First-principles data

Within r²SCAN, Mg2Be17 (space group R-3m) is found to have a net spin moment of 0.00 Bohr magnetons per atom.

Within HSE06+D3, ZnAl2SnAs4 (space group I-42m) is found to have a net spin moment of 0.00 Bohr magnetons per atom.

BaSi3O7 (space group P21/c) was studied in HSE, where its net spin moment equals 0.00 Bohr magnetons per atom.

BaY2AlO4N (space group I4/mcm) was studied in PBE0, where its net spin moment equals 0.00 Bohr magnetons per atom.